Computed values

CdSnZn2O4 (space group Imm2, No. 44), at 7.5 GPa; PBE+D3(BJ); maximum first-shell O–neighbour separation r_max 2.265 Å; volumetric strain -15.94 %
TiSiO4 (space group P2, No. 3), -3.6% uniaxial strain along [010]; r2SCAN meta-GGA; maximum first-shell O–neighbour separation r_max 1.816 Å; mean transverse strain ε_trans 0.088 %
Mg2InVO6 (space group Cc, No. 9), +1% biaxial strain in the (001) plane; r2SCAN meta-GGA; maximum first-shell O–neighbour separation r_max 2.145 Å; strain along the (001) plane normal -1.017 %
Nb2WVO8 (space group C2/m, No. 12), +1.6% biaxial strain in the (100) plane; DFT (PBE) (remark: not the ground state); maximum first-shell O–neighbour separation r_max 2.075 Å; strain along the (100) plane normal -1.943 %